Computed values

LAK ΔSCF on r2SCAN geometries run on amorphous InZnO_x (In/Zn = 1/5), metal with a share of the trapped electrons at an O vacancy holding one H (charge -1; with two electrons trapped on metals) (remark: not checked against measurements; a learned potential made the glass; without the cell's charged background, about 0.2 eV higher per unit of positive charge; most sites may ionize in a larger cell; some sites include a lasting rearrangement of the glass; most sites are probably less stable than at charge +1) finished: avg. ΔBE(In 3d) (10 In sites, vs. mean In BE of the defect-free film) = -0.55 eV, minimum In 3d core-level shift (CLS) across 10 In sites, referenced to the mean In binding energy in the defect-free film = -0.78 eV, XPS binding-energy shift of In 3d from the indium average in the defect-free film (highest value among 10 sites where the probed atom is In) = -0.32 eV, avg. ΔBE(Zn 2p) (22 Zn sites, vs. mean Zn BE of the defect-free film) = 0.10 eV, minimum Zn 2p core-level shift (CLS) across 22 Zn sites, referenced to the mean Zn binding energy in the defect-free film = -0.48 eV, XPS binding-energy shift of Zn 2p from the zinc average in the defect-free film (highest value among 22 sites where the probed atom is Zn) = 0.71 eV
r2SCAN ΔSCF run on amorphous In-Ga oxide (In:Ga = 1:5), In atom (with a share of the trapped electrons; neighbours O at 2.09, 2.18, 2.23 and 2.42 Å; nearest metal Ga at 2.58 Å; 3.24 Å from the defect) at an O vacancy holding one H (charge -1; as H on metal; the missing O was bonded to 3 Ga; nearest metals Ga at 1.7 Å, Ga at 1.8 Å, Ga at 2.2 Å, In at 3.2 Å and Ga at 3.4 Å) (remark: not checked against measurements; a learned potential made the glass; metals trap two of the electrons, and in HSE06 such forms are almost never as stable as charge +1; without the cell's charged background, about 0.2 eV higher per unit of positive charge) finished: XPS chemical shift ΔE_b of the In 3d level relative to its mean in the defect-free film = -0.28 eV
r2SCAN ΔSCF run on amorphous In-Ga-Zn oxide (In:Ga:Zn = 1:3:2), In atom (with a share of the trapped electrons; neighbours O at 2.12, 2.15, 2.21 and 2.23 Å; nearest metal In at 2.74 Å; 3.24 Å from the defect) at interstitial H (charge -1; as a hydroxyl; nearest metals Ga at 2.3 Å, Zn at 2.5 Å, Zn at 3.0 Å, In at 3.2 Å and Zn at 3.4 Å) (remark: not checked against measurements; a learned potential made the glass; metals trap two of the electrons, and in HSE06 such forms are almost never as stable as charge +1; without the cell's charged background, about 0.2 eV higher per unit of positive charge) finished: XPS chemical shift ΔE_b of the In 3d level relative to its mean in the defect-free film = -0.62 eV
HSE06 ΔSCF on r2SCAN geometries run on InP, C–vacancy defect pair (C_{P}–V_{P}), charge +2, atom: In with 1 C at 2.17 Å, 2 P at 2.55 Å and 1 In at 3.38 Å, 2.2 Å from the defect (remark: such values missed their lab check, which had only other elements; one k-point can split like atoms by about 0.3 eV) finished: In 3d core-level shift relative to the perfect crystal = 0.77 eV
r2SCAN ΔSCF run on amorphous InZnO_x (In/Zn = 1/1), In atom (with a share of the trapped electrons; neighbours O at 2.13, 2.17, 2.19 and 2.45 Å; nearest metal Zn at 2.73 Å; 1.84 Å from the defect) at an O vacancy (charge 0; the missing O was bonded to 2 In and 2 Zn; nearest metals Zn at 1.7 Å, In at 1.8 Å, In at 2.1 Å, Zn at 2.3 Å and Zn at 3.0 Å) (remark: not checked against measurements; a learned potential made the glass) finished: XPS chemical shift ΔE_b of the In 3d level relative to its mean in the defect-free film = -0.44 eV
HSE06 ΔSCF on r2SCAN geometries run on amorphous In-Zn oxide (In:Zn = 2:1), In atom (with a share of the trapped electrons; neighbours O at 2.08, 2.10, 2.17 and 2.27 Å; nearest metal In at 2.77 Å; 3.09 Å from the defect) at interstitial H (charge -1; as a hydroxyl; nearest metals Zn at 2.4 Å, Zn at 2.5 Å, In at 2.7 Å, In at 2.8 Å and In at 3.0 Å) (remark: not checked against measurements; a learned potential made the glass; metals trap two of the electrons, and in HSE06 such forms are almost never as stable as charge +1; includes a lasting rearrangement of the glass; without the cell's charged background, about 0.2 eV higher per unit of positive charge) finished: XPS chemical shift ΔE_b of the In 3d level relative to its mean in the defect-free film = -0.35 eV
HSE06 ΔSCF on r2SCAN geometries run on non-crystalline In₂O₃, In atom (with a share of the trapped electrons; neighbours O at 2.15, 2.23, 2.26, 2.29 and 2.33 Å; nearest metal In at 3.05 Å; 2.22 Å from the defect) at an O vacancy holding one H (charge -1; as H on metal; the missing O was bonded to 4 In; nearest metals In at 1.9 Å, In at 2.2 Å, In at 2.4 Å, In at 2.4 Å and In at 3.4 Å) (remark: not checked against measurements; a learned potential made the glass; it may ionize in a larger cell; metals trap two of the electrons, and in HSE06 such forms are almost never as stable as charge +1; includes a lasting rearrangement of the glass; without the cell's charged background, about 0.2 eV higher per unit of positive charge) finished: XPS chemical shift ΔE_b of the In 3d level relative to its mean in the defect-free film = -0.78 eV
HSE06 ΔSCF on r2SCAN geometries run on wurtzite GaN (P63mc), In on Ga's site next to interstitial F, charge -1, atom: In with 4 N at 2.12 to 2.13 Å and 1 F at 2.48 Å, part of the defect (remark: such values missed their lab check, which had only other elements) finished: In 3d BE shift referenced to the indium-on-gallium defect with charge 0 = -0.39 eV
LAK ΔSCF on r2SCAN geometries run on amorphous InGaO_x (In/Ga = 2/1), In atom (neighbours O at 2.11, 2.17, 2.23, 2.26, 2.38 and 2.61 Å; H at 1.86 Å; nearest metal Ga at 3.00 Å; 1.86 Å from the defect) at an O vacancy with one H 2.6 Å away (charge -1; as H on metal; the missing O was bonded to 2 In and 1 Ga; the metals nearest to the vacant site are In at 1.4 Å, In at 1.9 Å, Ga at 2.2 Å, In at 3.4 Å and In at 3.4 Å) (remark: not checked against measurements; a learned potential made the glass; metals trap two of the electrons, and in HSE06 such forms are almost never as stable as charge +1; without the cell's charged background, about 0.2 eV higher per unit of positive charge) finished: XPS chemical shift ΔE_b of the In 3d level relative to its mean in the defect-free film = -0.42 eV
HSE06 ΔSCF on r2SCAN geometries run on amorphous InGaO_x (In/Ga = 1/2), In atom (neighbours O at 2.12, 2.15, 2.17, 2.19, 2.29 and 2.31 Å; nearest metal Ga at 3.15 Å), no defects, quench #3 (remark: not checked against measurements; a learned potential made the glass) finished: XPS chemical shift ΔE_b of the In 3d level relative to its mean in the defect-free film = 0.18 eV
LAK ΔSCF on r2SCAN geometries run on amorphous oxide with a metal composition of In:Ga:Zn = 10:1:1, In atom (with a share of the trapped electrons; neighbours O at 2.11, 2.15, 2.17 and 2.23 Å; nearest metal In at 2.93 Å; 2.76 Å from the defect) at interstitial H (charge -1; as a hydroxyl; nearest metals In at 2.5 Å, In at 2.7 Å, In at 2.8 Å, Ga at 2.8 Å and Ga at 2.9 Å) (remark: not checked against measurements; a learned potential made the glass; it may ionize in a larger cell; metals trap two of the electrons, and in HSE06 such forms are almost never as stable as charge +1; without the cell's charged background, about 0.2 eV higher per unit of positive charge) finished: XPS chemical shift ΔE_b of the In 3d level relative to its mean in the defect-free film = -0.37 eV
r2SCAN ΔSCF on HSE06 geometries run on amorphous HfO2 on amorphous In3GaZn2O8, In atom (bonded to 4 O at 2.17 to 2.31 Å and 1 Zn at 2.65 Å; 1.9 Å from the defect's centre; 1.4 Å into the amorphous In3GaZn2O8 from the interface) at an O vacancy (charge 0; 0.4 Å into the amorphous HfO2 from the interface) in a stack (remark: atoms' shifts narrowly missed their lab check; one small model of the interface) finished: In 3d BE shift vs. the same atom without the defect = -0.68 eV
r2SCAN ΔSCF run on amorphous oxide with a metal composition of In:Ga:Zn = 5:1:3, In atom (with a share of the trapped electrons; neighbours O at 2.11, 2.19, 2.20 and 2.22 Å; nearest metal In at 2.96 Å; 1.9 Å from the defect) at an O vacancy (charge 0; the missing O was bonded to 4 In; nearest metals In at 1.8 Å, In at 1.9 Å, In at 1.9 Å, In at 3.6 Å and In at 3.7 Å) (remark: not checked against measurements; a learned potential made the glass) finished: XPS chemical shift ΔE_b of the In 3d level relative to its mean in the defect-free film = -0.12 eV
LAK ΔSCF on r2SCAN geometries run on amorphous oxide with a metal composition of In:Ga:Zn = 1:1:4, metal with a share of the trapped electrons at an O vacancy holding one H (charge -1; with two electrons trapped on metals) (remark: not checked against measurements; a learned potential made the glass; without the cell's charged background, about 0.2 eV higher per unit of positive charge; most sites may ionize in a larger cell; some sites include a lasting rearrangement of the glass; most sites are probably less stable than at charge +1) finished: avg. ΔBE(In 3d) (15 In sites, vs. mean In BE of the defect-free film) = -0.54 eV, minimum In 3d core-level shift (CLS) across 15 In sites, referenced to the mean In binding energy in the defect-free film = -0.97 eV, XPS binding-energy shift of In 3d from the indium average in the defect-free film (highest value among 15 sites where the probed atom is In) = -0.01 eV, ΔE_B(In 3d) relative to the In average in the defect-free film (mean of the 5 sites coordinated to 3 O) = -0.53 eV, ΔE_B(In 3d) relative to the In average in the defect-free film (mean of the 7 sites coordinated to 4 O) = -0.59 eV, avg. ΔBE(Zn 2p) (14 Zn sites, vs. mean Zn BE of the defect-free film) = -0.02 eV
r2SCAN ΔSCF on HSE06 geometries run on amorphous InGaZnO₄ with an amorphous SiO₂ overlayer, In atom (bonded to 5 O at 2.09 to 2.17 Å and 1 F at 2.21 Å; bonded to the added F; 4.4 Å into the amorphous InGaZnO4 from the interface) at an O vacancy with added H and F (charge +2; 2.9 Å into the amorphous InGaZnO4 from the interface) in a stack (remark: atoms' shifts narrowly missed their lab check; one small model of the interface; includes a wider rearrangement of the stack) finished: indium 3d binding energy minus its average over the interior of the amorphous InGaZnO₄ lacking the defect = 0.44 eV
LAK ΔSCF on r2SCAN geometries run on amorphous oxide with a metal composition of In:Ga:Zn = 2:1:1, In atom (with a share of the trapped electrons; neighbours O at 2.09, 2.10, 2.21, 2.32 and 2.49 Å; nearest metal In at 2.89 Å; 4.07 Å from the defect) at interstitial H (charge -1; as a hydroxyl; nearest metals Zn at 2.6 Å, In at 2.7 Å, In at 3.0 Å, In at 3.1 Å and In at 3.1 Å) (remark: not checked against measurements; a learned potential made the glass; metals trap two of the electrons, and in HSE06 such forms are almost never as stable as charge +1; includes a lasting rearrangement of the glass; without the cell's charged background, about 0.2 eV higher per unit of positive charge) finished: XPS chemical shift ΔE_b of the In 3d level relative to its mean in the defect-free film = -0.52 eV